Calculated properties

trigonal InGa7Te3Se5 [P3m1, #156], -1.5% (0001) biaxial strain
functional: HSE06+D3
computed VBM–CBM gap: 0.96 eV